At the r2SCAN level, Zn2Pb2SeS3 [Pm] shows an electron effective mass of 0.47 m_e.
At the mBEEF level, Ca2SrO3 [P-3m1] shows an electron effective mass of 0.59 m_e.
At the BEEF-vdW level, FrKI2 [R-3m] shows an electron effective mass of 0.35 m_e.
At the r2SCAN level, ScLiSe2 [R3m] shows an electron effective mass of 0.87 m_e.
At the TASK level, Cs2SrS2O8 [R-3m] shows an electron effective mass of 0.51 m_e.
According to HSE06, CdIn2Se2Te2 [C2] has an electron effective mass of 0.15 m_e.
According to r2SCAN, YGaOSe2 [P4/nmm] has an electron effective mass of 0.99 m_e.
At the r²SCAN+D3(BJ) level, AgGaSiSe4 [I-4] shows an electron effective mass of 0.22 m_e.
According to revTPSS, LaLuS3 [Cmcm] has an electron effective mass of 0.53 m_e.
At the PBEsol level, Ga2Sc2AlN5 [R3m] shows an electron effective mass of 0.35 m_e.
At the LDA level, Sb4Se3 [Pnma] shows an electron effective mass of 0.17 m_e.
According to OFR2, Cd2HgZn3S6 [P3m1] has an electron effective mass of 0.13 m_e.